Simulation summary

[PET-MAD-S 1.6 (machine-learned potential)] FrCdCl3 [P63/mmc] (remark: without LO-TO splitting): highest phonon wavenumber at q = 0 (without LO–TO splitting) = 250 1/cm
[LDA] NaLiIn2O4 [I-4]: CBM effective mass = 0.30 m₀
[r²SCAN] RbNaZn2P2 [P4mm]: E_form = -0.50 eV/atom
[GGA-PBEsol] In4Si3GeO14 [R-3m]: calculated E_g = 1.76 eV
[MACE-MPA-0 (machine-learned potential)] monoclinic Ba2O5Y2 [C2/m, monoclinic]: volume per atom = 18.0 Å³ per atom
[PET-OMAD-S (machine-learned potential)] tetragonal SnTe4Ti [I-4, tetragonal]: K_0 = 16 GPa
[r²SCAN] orthorhombic PtSiTi [Pnma, orthorhombic]: isotropic shear modulus μ (Hill approximation) = 104.6 GPa, Young's modulus E in the Hill approximation = 268.0 GPa, polycrystalline Poisson's ratio ν (Hill average) = 0.281, longitudinal wave velocity of the polycrystalline aggregate = 5.818 km s⁻¹, transverse acoustic velocity v_T in polycrystalline form = 3.209 km s⁻¹, θ_D from the mean sound velocity = 433.9 K
[r2SCAN-L] tetragonal MoRuTaV [P4mm, tetragonal], +0.5% biaxial strain in the (100) plane: electronic DOS in a window of about ±0.2 eV centered on the Fermi energy = 0.426 states/eV per atom, mean Fermi velocity ⟨v_F⟩ = 3.643 10⁵ m/s, ΔE vs. the undeformed cell = 1.017 meV per atom, mean biaxial stress (tension positive) = 2.369 GPa
[HSE] Na2HgTe [Fm-3m]: calculated minimum direct band gap = 1.202 eV
[HISS+SOC] AgPSnS4 [Imma]: calculated E_g = 0.85 eV
[HSE] rhombohedral AgAuCl6 [R-3, rhombohedral]: calculated E_g = 1.57 eV
[HSE] Na2ThSnS4 [P2/m]: mass density = 4.418 g/cm³, average nearest-neighbor distance = 2.837 angstrom, a-axis lattice constant = 6.989 angstrom, b lattice parameter = 4.139 angstrom, length of lattice vector c = 7.229 angstrom, conventional unit cell angle β = 109.4 degrees